First-principles data

At the transition-state theory on optB88-vdW//r2SCAN+rVV10 level, the reaction MoO2Cl2 → MoO2Cl* + Cl* at a full inhibitor layer of (dimethylamino)trimethylsilane (bound by SiMe3(NMe2) + H* → SiC3H9* + C2H7N; 2.5 per nm²) on amorphous HfO2 with 6.7×10¹⁴ OH/cm² (1.19 nm² surface unit cell, gas-phase pressure of 10 Pa) (remark: not checked against measurements; in the adsorbed product the ligand only bridges to the surface; one patch of a glass that a learned potential made; the product can fall back, so it assumes a further step that takes 1 s; with estimated vibrations) shows a base-10 logarithm of the per-site net rate in s⁻¹ at 250 °C, assuming no competing reactions of -10.5, a base-10 logarithm of the per-site net rate in s⁻¹ at 400 °C, assuming no competing reactions of -11.2 and a base-10 logarithm of the per-site net rate in s⁻¹ at 550 °C, assuming no competing reactions of -11.6.

According to transition-state theory on HSE06-D3(BJ)//r2SCAN+rVV10, the reaction [C2H5O]* + MoCl5 → Cl* + [C2H5O]MoCl4 at a full inhibitor layer of ethanol (bound by EtOH + OH* → C2H5O* + H2O; 5.4 per nm²), less one molecule per cell, on amorphous Al2O3 with 7.2 OH per nm² (1.11 nm² cell, gas at 10 Pa) (remark: not checked against measurements; in the adsorbed product the ligand only bridges to the surface; no saddle was found; one patch of a glass that a learned potential made; the products lie above the transition state; the slab has a lower form; with estimated vibrations) has a base-10 logarithm of the per-site net rate in s⁻¹ at 250 °C, assuming no competing reactions of 3.9, a base-10 logarithm of the per-site net rate in s⁻¹ at 400 °C, assuming no competing reactions of 3.6 and a base-10 logarithm of the per-site net rate in s⁻¹ at 550 °C, assuming no competing reactions of 2.8.

According to transition-state theory on rev-vdW-DF2//r2SCAN+rVV10, the reaction O-H* + SnCl4 → O-SnCl3* + HCl on methylated amorphous SiO2 as a model for SiOCH, with 2.8 Si–CH3 nm⁻² and 1.4 OH nm⁻² (1.45 nm² surface unit cell, gas-phase pressure of 10 Pa) (remark: this method missed its lab check on sticking probabilities; one patch of a glass that a learned potential made; the slab may have a lower form) has a base-10 logarithm of the per-site net rate in s⁻¹ at 150 °C, assuming no competing reactions of -3.1, a base-10 logarithm of the per-site net rate in s⁻¹ at 250 °C, assuming no competing reactions of -2.6, a base-10 logarithm of the per-site net rate in s⁻¹ at 350 °C, assuming no competing reactions of -2.2 and a base-10 logarithm of the per-site net rate in s⁻¹ at 450 °C, assuming no competing reactions of -2.0.

According to transition-state theory on rev-vdW-DF2//r2SCAN+rVV10, the reaction Hf(OiPr)4 → Hf(OiPr)3* + OiPr* (Hf(OiPr)4 = tetraisopropoxohafnium) at a full inhibitor layer of aniline (bound by aniline → C6H6N* + ½ H2; 2.0 per nm²), less one molecule per cell, on clean W(110) (1.48 nm² surface unit cell, gas-phase pressure of 10 Pa) (remark: not checked against measurements; an unconfirmed saddle; the product can fall back, so it assumes a further step that takes 1 s; with estimated vibrations) has a base-10 logarithm of the per-site net rate in s⁻¹ at 150 °C, assuming no competing reactions of -6.9, a base-10 logarithm of the per-site net rate in s⁻¹ at 250 °C, assuming no competing reactions of -5.6 and a base-10 logarithm of the per-site net rate in s⁻¹ at 350 °C, assuming no competing reactions of -4.7.

At the transition-state theory on r2SCAN+rVV10 level, the reaction Ta(NMe2)5 → C10H29N5Ta* + H* (by C-H scission; Ta(NMe2)5 = pentakis(dimethylamido)tantalum) at a full inhibitor layer of bis(dimethylamino)dimethylsilane (bound by SiMe2(NMe2)2 → SiC6H17N2* + ½ H2; 1.9 per nm²) on clean Ru(0001) (1.57 nm² surface unit cell, gas-phase pressure of 10 Pa) (remark: not checked against measurements; a product has no bond to the surface, and might desorb; an unconfirmed saddle; assumes that the H is carried off; the inhibitors move aside, over an unknown barrier; with estimated vibrations) shows a base-10 logarithm of the per-site net rate in s⁻¹ at 150 °C, assuming no competing reactions of -17.4, a base-10 logarithm of the per-site net rate in s⁻¹ at 250 °C, assuming no competing reactions of -15.3 and a base-10 logarithm of the per-site net rate in s⁻¹ at 350 °C, assuming no competing reactions of -13.8.

At the transition-state theory on ωB97M-V//r2SCAN+rVV10 level, the reaction [C4H10N]H* + Hf(NMe2)4 → [C4H10N]Hf(NMe2)3* + HNMe2 (Hf(NMe2)4 = tetrakis(dimethylamido)hafnium) at a full inhibitor layer of butylamine (bound by BuNH2 → C4H11N*; 1.7 per nm²) on amorphous Si3N4 film surface with NH2 and NH site densities of 4.3 and 4.3 nm⁻², respectively (1.16 nm² surface unit cell, gas-phase pressure of 10 Pa) (remark: not checked against measurements; an unconfirmed saddle; its edge-sharing tetrahedra may be unusually reactive; one patch of a glass that a learned potential made; other bonds change too; the slab has a lower form; with estimated vibrations) shows a base-10 logarithm of the per-site net rate in s⁻¹ at 150 °C, assuming no competing reactions of -2.0, a base-10 logarithm of the per-site net rate in s⁻¹ at 250 °C, assuming no competing reactions of -3.0 and a base-10 logarithm of the per-site net rate in s⁻¹ at 350 °C, assuming no competing reactions of -3.6.

According to transition-state theory on r2SCAN+rVV10, the reaction Ru(EtCp)2 → Ru(EtCp)* + EtCp* (Ru(EtCp)2 = bis(ethylcyclopentadienyl)ruthenium) at a full inhibitor layer of trichloro(propyl)silane (bound by Si(nPr)Cl3 → SiC3H7Cl2* + Cl*; 2.0 per nm²) on clean Cu(111) (1.48 nm² surface unit cell, gas-phase pressure of 10 Pa) (remark: not checked against measurements; a surface atom is drawn up, over an unknown barrier; from a constrained structure, not a true saddle; the final products' energy is unknown; the inhibitors move aside, over an unknown barrier; with estimated vibrations) has a base-10 logarithm of the per-site net rate in s⁻¹ at 150 °C, assuming no competing reactions of -23.4, a base-10 logarithm of the per-site net rate in s⁻¹ at 250 °C, assuming no competing reactions of -19.1 and a base-10 logarithm of the per-site net rate in s⁻¹ at 350 °C, assuming no competing reactions of -16.1.

At the transition-state theory on optB88-vdW//r2SCAN+rVV10 level, the reaction [C4H7O]* + MoCl5 → Cl* + [C4H7O]MoCl4* at a full inhibitor layer of butanal (bound by butanal → C4H7O* + ½ H2; 5.9 per nm²), less one molecule per cell, on clean Mo(110) (1.54 nm² surface unit cell, gas-phase pressure of 10 Pa) (remark: not checked against measurements; each molecule is taken to wait as the bound ion; from a constrained structure, not a true saddle; the adsorbed precursor is ionized, so this holds only at about one per cell; the product can fall back, so it assumes a further step that takes 1 s; the rate leaves out the wait in a deeper state, so may be far too fast; the top may be a constrained point on the way into the layer; with estimated vibrations) shows a base-10 logarithm of the per-site net rate in s⁻¹ at 250 °C, assuming no competing reactions of -0.7, a base-10 logarithm of the per-site net rate in s⁻¹ at 400 °C, assuming no competing reactions of -2.2 and a base-10 logarithm of the per-site net rate in s⁻¹ at 550 °C, assuming no competing reactions of -4.4.

At the transition-state theory on HSE06-D3(BJ)//r2SCAN+rVV10 level, the reaction [C5H7O2]* + Ru(tmm)(CO)3 → [C5H7O2]Ru(tmm)(CO)2* + CO (Ru(tmm)(CO)3 = tricarbonyl(trimethylenemethane)ruthenium) at a full inhibitor layer of acetylacetone (enol) (bound by Hacac + OH* → C5H7O2* + H2O; 2.0 per nm²), less one molecule per cell, on amorphous TiO2 with 4.1×10¹⁴ OH/cm² (1.46 nm² surface unit cell, gas-phase pressure of 10 Pa) (remark: not checked against measurements; an unconfirmed saddle; one patch of a glass that a learned potential made; with estimated vibrations) shows a base-10 logarithm of the per-site net rate in s⁻¹ at 150 °C, assuming no competing reactions of -15.6, a base-10 logarithm of the per-site net rate in s⁻¹ at 250 °C, assuming no competing reactions of -12.8 and a base-10 logarithm of the per-site net rate in s⁻¹ at 350 °C, assuming no competing reactions of -10.9.